Simulation summary

Crystal, Symmetry, Theory, Remark, Net magnetic moment [μB per atom]
YHfBe2Si2 (yttrium hafnium beryllium silicide), P-3m1, r2SCAN meta-GGA, -, 0.0
AlTi33N36 (aluminum titanium nitride), P4mm, r2SCAN meta-GGA, -, 0.0
Ta-Ni compound TaNi, Pmma, r2SCAN meta-GGA, the magnetic order is undecided, 0.2
Ga2Te3, Fd-3, r2SCAN+rVV10, -, 0.0
K7BaPdTa7O24, R3m, r2SCANh, -, 0.0
CaAgAsO4, Pnma, HSE06 hybrid DFT, -, 0.0
Ni34Zn12N11 (nickel zinc nitride), Cmmm, r2SCAN meta-GGA, -, 0.0
MgBe4Te5 (magnesium beryllium telluride), Cmc21, r2SCAN+rVV10, -, 0.0
Cs-Rb-Ni-In compound CsRbNi9In11, R3m, r2SCAN+rVV10, -, 0.0
Pd15Se2 (palladium selenide), P-4m2, r2SCAN+rVV10, the magnetic order is undecided, 0.2
Ba2Nd2Mg2H (barium neodymium magnesium hydride), I-4, r2SCAN+rVV10, 4f moments left out; the magnetic order is undecided, 0.1
CuZn3AlSe2S3, C222, HSE06 hybrid DFT, -, 0.0
InGa2O3N, R3m, HSE06 hybrid DFT, -, 0.0
HfTi2CN2, P-3m1, r2SCAN meta-GGA, -, 0.0
Cs3SeS4, P1, r2SCAN+rVV10, -, 0.0
antiperovskite MgCo3C, Pm-3m, r2SCAN meta-GGA, -, 0.0
MgHf(BO3)2, R-3, r2SCANh, -, 0.0
NdAg2In, Fm-3m, r2SCAN meta-GGA, 4f moments left out, 0.0
Pd2AuAs6, Pca21, r2SCAN meta-GGA, -, 0.0
ThHf7C8 (thorium hafnium carbide), Fm-3m, DFT-LDA, -, 0.0
Ca4LaO4N, I4/m, HSE06 hybrid DFT, -, 0.0
Sc4HfN5 (scandium hafnium nitride), Immm, r2SCAN meta-GGA, -, 0.0
LiAl2SbTe2, Cmc21, r2SCAN+rVV10, -, 0.0
AcSc7In8F48 (actinium scandium indium fluoride), R-3, r2SCAN0, -, 0.0